Cs2RbAlF6 (space group Fm-3m) by DD-RSH-CAM -> calculated energy band gap 13.01 eV
Co₂HfSi₂ (space group I4/mmm), +1% biaxial strain in the (110) plane by DFT (r2SCAN) -> cell parameter a 3.707 Å, c-axis lattice parameter 9.650 Å, density 8.831 g/cm³, average nearest-neighbour interatomic distance 2.354 Å, minimum first-shell distance around Hf 2.854 Å, longest Hf–neighbour distance in the first coordination sphere 3.042 Å
MgB₂GeN₄ (space group I4̄2m), +2.4% uniaxial strain along [100], other dimensions held by evGW0@r2SCAN -> calculated Eg^dir 4.555 eV
Ca₄CdCuO₆ (space group C2/m) by TPSS -> total magnetic moment per atom 0.08 μ_B/atom
ordered In₀.₂₅Al₀.₂₅Ga₀.₅Te₀.₂₅Se₀.₇₅ (space group Cm), +0.8% biaxial strain in the (100) plane by r2SCAN+D3(BJ) -> longest In–neighbour distance in the first coordination sphere 2.766 Å, lattice strain Δd/d0 of the (100) planes -0.571 %
HfZn₂ (space group P6/mmm) by DFT (PBEsol) -> DOS within ~0.2 eV of EF 0.643 states/eV per atom, average electron speed at the Fermi level 4.501 10⁵ m/s, Drude ħω_p (rms average over x, y and z) 4.661 eV, unscreened plasma energy in the basal plane 4.424 eV, intraband plasma energy for polarisation parallel to the c axis 5.101 eV, ρ0λ averaged over transport directions 10.14 10⁻¹⁶ Ω m²
Nb2W3Mo4 (space group P-3m1), +1% biaxial strain in the (0001) plane by hybrid DFT (HSE06) -> calculated energy band gap 0.00 eV
Zr₂GaSb₃ (space group P4̄m2) by OFR2 -> atomic volume 22.1 A^3/atom
ordered Mg₁.₅Zn₀.₅Au (space group Cmmm) by DFT-LDA -> DOS within ~0.2 eV of EF 0.289 states/eV per atom
TaNb₂Cr₂Mo (space group Cmmm), +2.4% biaxial strain in the (010) plane, other dimensions held by AM05 -> DOS within ~0.2 eV of EF 0.863 states/eV per atom
MoNb₂CN₂ (space group I4/mmm) by DFT (PBEsol) -> DOS within ~0.2 eV of EF 0.511 states/eV per atom, G_Hill 153.7 GPa, VRH-averaged elastic modulus E 397.1 GPa, c11 553.1 GPa, c12 311.6 GPa, c13 139.6 GPa
ordered Cs₀.₅K₁.₅AuBi (space group Pm) by hybrid DFT (HSE06) -> calculated energy band gap 1.13 eV